Simulation summary

* ScMoGe (P4/nmm): DFT-r2SCAN heat of formation -0.6 eV per atom
* monoclinic NaSbS<sub>2</sub>: DFT-HSE06 net magnetic moment μ 0.0 μB per atom
* LiY<sub>3</sub>SiSe<sub>6</sub>S (P6<sub>3</sub>): DFT-r2SCAN minimum principal strain per unit electric field along the polar axis -49.1 pC/N, highest piezoelectric coupling k² for thickness-shear vibration 35.4 %, largest transverse piezoelectric stress coefficient e<sub>31</sub>,f of a film clamped in plane 2.34 C/m², highest thin-film figure of merit for energy harvesting (e31,f²/ε) 21.9 GPa
* SrPd (Pm-3m): DFT-r2SCAN α<sub>sol</sub> (flat surface) 42 %, quasi-static Q<sub>LSPR</sub> (−ε<sub>1</sub>/ε<sub>2</sub>) at 633 nm 0.49, R(633 nm) 61 %, visible light transmittance of a film 10 nm thick 35 %, absolute reflectance anisotropy between polarizations at 633 nm 0 points, second-highest principal plasma energy divided by the highest 1